When an O atom (bonded to 1 In and 2 Ga; 2.81 Å from the defect) at interstitial H (charge +1; as a hydroxyl; nearest metals Ga at 2.3 Å, In at 2.7 Å, Ga at 3.1 Å, In at 3.3 Å and Ga at 3.3 Å) in amorphous In-Ga oxide (In:Ga = 1:2) is calculated with LAK on r2SCAN geometries (remark: such values missed their lab check; a learned potential made the glass), the NQCC C_Q for ¹⁷O is 5.29 MHz.
When the etch step (*Si)2(*SiH)Si(NH2) + HCl(g) → (*Si)2SiCl(NH2) + *SiH2 (HCl breaking the Si-Si dimer bond) on Si(100)-(2×1), with one NH2 and one H on each dimer, and every NH2 on the same side of the row (1.18 nm² cell) is calculated with r2SCAN+rVV10, the change in zero-point energy from the separated reactants to the transition state is -0.03 eV and the change in zero-point energy from the separated reactants to the product is 0.08 eV.
We ran r2SCAN+rVV10 on polar orthorhombic (Pca21) Hf0.5Zr0.5O2 with Ba on 6.25% of the cation sites and W on 6.25% of the cation sites (stress-free, one quasi-random Hf14Zr14Ba2W2O64 cell) (remark: not checked against measurements) and found that its a-axis lattice parameter is 5.313 angstrom, its b is 5.098 angstrom and its cell length c is 5.124 angstrom.
We ran HSE06 ΔSCF on r2SCAN+rVV10 geometries on a Cl atom (bonded to Si, and to Ga of the surface) of intact adsorbed SiMe3Cl on clean β-Ga$_{2}$O$_{3}$(010) surface (coverage 0.73 × 10¹⁴ cm⁻²) (remark: its lab check passed, but had no case like this; the surface is metastable, as it has a lower form; at best metastable, as a reacted form is lower) and found that its Cl 2p3/2 BE (vs. E$_{vac}$ of the adsorbate-free surface, one-point calibration to experiment) is 206.32 eV.
When vacancy-mediated migration of Li in rhenium (Re) (space group P6$_{3}$/mmc, hexagonal) (substitutional on the Re site, paired with V_Re) is calculated with RPBE on r2SCAN geometries (remark: the same calculation in r2SCAN missed its lab check on differences between solutes), the activation energy of diffusion with equilibrium vacancies is 4.59 eV and the E$_{a}$ for diffusion at constant c$_{v}$ is 1.46 eV.
When an H interstitial near where Si$_{3}$N$_{4}$ meets the (1-100) face of GaN (0.0 Å into GaN from interface 2, charge +1 configuration bonded to 1 N, charge -1 configuration bonded to 1 Si) is calculated with HSE (remark: one site in one model; one charge is only metastable; its depth differs with its charge; this method missed its lab check), the trap energy E$_{T}$ − E$_{V}$ for the +1/-1 transition, with respect to the GaN valence band is 3.48 eV, the E$_{c}$ − E(+1/-1), GaN is -0.27 eV, the Fermi level above the amorphous Si$_{3}$N$_{4}$ VBM at which charge states +1 and -1 have equal formation energy is 2.46 eV and the CTL (+1/-1) depth below the a-Si$_{3}$N$_{4}$ CBM is 1.99 eV.
We ran r²SCAN on an H on metal at an O vacancy holding one H (charge -1; with two electrons trapped on metals) in a-In–Ga–Zn–O with cation ratio In:Ga:Zn = 4:1:1 (remark: such values missed their lab check, which had only other elements; a learned potential made the glass; most sites may ionize in a larger cell; some sites aren't minima in HSE06; some sites include a lasting rearrangement of the glass; most sites are probably less stable than at charge +1) and found that its mean ²H abs(C_Q), 4 sites bonded to 3 In is 0.040 MHz, its average of abs(C_Q) for hydrogen-2 over the 3 sites where it is bound to 1 In and 1 Ga is 0.080 MHz and its average of abs(C_Q) for hydrogen-2 over the 4 sites where it is bound to 1 In and 1 Zn is 0.066 MHz.
When a slab model of the antipolar orthorhombic Pbca HfO$_{2}$ (001) surface (free-standing, 2 cation layers) (hkl relative to a 10.0 Å × 5.2 Å × 5.0 Å cell, unpassivated) is calculated with r2SCAN on r2SCAN+rVV10 geometries (remark: not checked against measurements; the film left that phase as it relaxed, and what it became depends on the search), the surface excess energy per unit area relative to the parent crystal, averaged over both sides is 1.315 J/m^2 and the energy with respect to the bulk monoclinic (P21/c) phase is 1111.4 meV per cation.
We ran r2SCAN+rVV10//rev-vdW-DF2 on the elementary step BH$_{2}$OC(CH$_{3}$)(CHC(CH$_{3}$)(O))(ads) → acac(ads) + BH$_{2}$(ads) on the Mo(111) surface (acac: acetylacetonate) (remark: the same calculation in rev-vdW-DF2 missed its lab check; a lower, chelated state may have been missed) and found that its activation energy from the adsorbed reactant is 0.33 eV.
When a Ta atom (in Cl4Ta; bonded to 4 Cl, and to O of the surface) of the adsorbed product of the step O-H* + TaCl5 → O-TaCl4* + HCl on a-Ta$_{2}$O$_{5}$ functionalized with OH at 4.7 groups/nm² (coverage 0.79 × 10¹⁴ cm⁻²) is calculated with r2SCAN ΔSCF on r2SCAN+rVV10 geometries (remark: not checked against measurements; one small patch, and a learned potential made the glass; the surface is metastable, as it has a lower form; the product may have lower forms; less sure for a transition metal in a compound), the ΔE$_{B}$(Ta 4f7/2) relative to Ta bound to 5 Cl in TaCl$_{5}$(g) is -2.45 eV, the initial-state component of the Ta 4f7/2 binding energy shift with respect to Ta coordinated by 5 Cl atoms in gaseous TaCl$_{5}$ is -1.53 eV and the Ta 4f7/2 BE shift due to final-state effects, referenced to Ta with 5 bonded Cl neighbors in TaCl$_{5}$ vapor is -0.92 eV.
We ran rev-vdW-DF2 on CH$_{3}$CHI on Ru(0001) with 1.3 hfac nm⁻² preadsorbed (1.59 nm² cell, hfac: hexafluoroacetylacetonate) and found that its shortest C–Ru bond length between adsorbate and surface is 2.09 angstrom, its shortest I–Ru bond length between adsorbate and surface is 2.73 angstrom, its max. C-H bond length (adsorbate) is 1.11 angstrom, its intramolecular C–C bond length of the adsorbed species is 1.51 angstrom and its adsorbate C–I bond length is 2.29 angstrom.
When the elementary step Si$_{2}$H$_{6}$* ⟶ SiH$_{3}$SiH$_{2}$* + H* on a Rh(111) surface precovered with hexafluoroacetylacetonate at 1.3 nm⁻² (1.57 nm² cell, hfac: hexafluoroacetylacetonate) is calculated with harmonic transition-state theory on RPBE//rev-vdW-DF2 (remark: no saddle was found on the path; further bonds break past the saddle), the 300 °C reverse rate constant per site at unit coverages, log10(k/s⁻¹) is -6.0 and the log₁₀ of the reaction probability per gas-surface collision at 300 °C, without blocking by the layer is -3.4.
We ran r2SCAN+rVV10 on polar orthorhombic (Pca21) HfO2 with La on 12.5% of the cation sites and compensating vacancies on 3.12% of the O sites (clamped to the polar phase's (001) plane at 0% biaxial strain, in its own lowest orientation, one quasi-random Hf28La4O62 cell) and found that its cell volume normalised by the number of cation sites is 34.50 Å^3 and its in-plane film stress, averaged over the two in-plane directions (tensile > 0) is -0.2 GPa.
When Fe on Si's site in 4H-SiC (space group P63mc) (on the hexagonal site of Si, net spin 5 μB at charge -1 and 4 μB at charge -2) is calculated with DD-r2SCAN (remark: such barriers missed their lab check, and real ones can be far lower), the electron capture barrier E$_{b}$ (classical, CCD, initial charge state q = -1) is 0.01 eV and the Marcus activation energy for electron capture by the defect in charge state -1 is 0.01 eV.
When a Cr$_{Ta}$ center in tantalum (Ta) (space group Im-3m, cubic) is calculated with RPBE on r2SCAN geometries (remark: not checked against measurements), the solution energy of Cr relative to bulk Cr is 0.38 eV.
When t-phase HfO$_{2}$ (P42/nmc) with 6.25% Gd (cation-site basis) and 1.56% compensating O vacancies (O-site basis) (-2% biaxial strain relative to the polar phase's (001) plane, lowest-energy orientation for this phase, one Hf$_{30}$Gd$_{2}$O$_{63}$ SQS cell) is calculated with HSE06 on r2SCAN+rVV10 geometries (remark: not checked against measurements; 4f levels left out), the offset of the highest occupied level from that of the polar Pca2_1 film, aligned at the anions is -0.05 eV and the conduction-band-minimum shift from the polar Pca21 film's value, anion-aligned is 1.03 eV.
When an O atom (bonded to 1 H at 0.97 Å, 1 Zn at 2.12 Å and 2 In at 2.16 to 2.26 Å; bonded to the added H; 2.1 Å into the amorphous InGaZnO4 from the interface) at a Ga vacancy with added 2 H (charge +1; 2.1 Å into the amorphous InGaZnO4 from the interface) in a stack of a-SiO$_{2}$ on a-InGaZnO$_{4}$ is calculated with PBEsol ΔSCF on HSE06 geometries (remark: atoms' shifts narrowly missed their lab check; one small model of the interface; includes a wider rearrangement of the stack; an unsure alignment; atoms move off their sites), the O 1s core-level shift relative to the same atom in the defect-free structure is 1.61 eV, the O 1s core-level shift in the initial-state approximation, with respect to the same atom in the absence of the defect is 0.89 eV and the final-state contribution to the O 1s core-level shift relative to the same atom without the defect is 0.72 eV.
When gaseous SnBr2 (name: tin dibromide) is calculated with binary-encounter-Bethe (BEB) theory on G0W0 levels//ωB97X-D3(BJ) (remark: not checked against measurements), the electron energy at which the ionization cross section peaks is 55 eV.
When the F-43m phase of GaP with Cd-for-Ga substitution at 6.25% of the Ga positions (doping level 1.5×10²¹ cm⁻³) (periodically repeated neutral dopants, lattice constants fixed at the undoped r2SCAN values, no SOC) is calculated with r²SCAN (remark: the same calculation in HSE06 missed its lab check), the computed ΔE$_{g}$ on doping (host-like band edges) is -0.064 eV.
When gaseous PMe2(OiPr) (name: isopropoxydimethylphosphine) is calculated with ωB97X-D3(BJ), the Hirshfeld charge on P is 0.17 e, the Hirshfeld partial charge on each Me ligand is -0.03 e and the Hirshfeld (stockholder) charge of the isopropoxy moiety is -0.11 e.
When Co migration by the vacancy mechanism in ZrSi2 (space group Cmcm) (on Zr's site, paired with a vacancy of Zr, axes c < a < b) is calculated with RPBE on r2SCAN geometries (remark: not checked against measurements; activation energies built on it missed their lab check), the migration energy along [100] is 3.45 eV, the upper bound on the migration barrier within the (010) plane is 3.57 eV, the upper bound on the barrier to 3D long-range migration, E$_{m}$ is 4.90 eV and the energy of the highest solute–vacancy exchange transition state above the lowest-energy solute–vacancy pair is 2.40 eV.
When the reaction Zn-O-H* + SiH3(NiPr2) → Zn-O-SiH3* + HNiPr2 (next cycle's ligand exchange; following O-H* + ZnMe2 → O-ZnMe* + CH4 and then O-ZnMe* + H2O → O-Zn(OH)* + CH4; the grafted Zn is bonded to one O and one OH of the surface) on (101)-oriented alpha-cristobalite SiO$_{2}$ with a silanol number of 4.9 OH/nm2 (all single silanols) (cell area 1.63 nm²) is calculated with r2SCAN+rVV10 (remark: the reference surface relaxed to a lower form), the zero-point energy correction to the activation barrier from the adsorbed state is 0.04 eV, the ZPE(TS) − ZPE(separated reactants) is 0.04 eV, the change in zero-point energy upon adsorption, before any reaction is -0.01 eV and the ZPE correction to the reaction energy from separated reactants to separated products is 0.01 eV.
When the cleavage of the Si–O bond of Si(OH)$_{3}$-OH by F⁻ in water (no additional explicit waters, 1 M etchant, associative pathway) is calculated with r2SCAN-D4/SMD//B3LYP-D4 (remark: this method missed its lab check; with so few waters the barrier may be far off), the ΔG‡ at 25 °C (maximum rise in G from the reactants or any prior minimum) is 58.2 kJ/mol and the common logarithm of the transition-state theory (TST) rate per bond per second in 1 molar etchant at 25 °C is 2.6.
When initially unpassivated iridium (100) surface with oxygen adsorbed to an areal density of 6.8 atoms/nm² (1.18 nm² supercell) is calculated with r2SCAN+rVV10, the total number of ruptured back bonds in the cell is 0.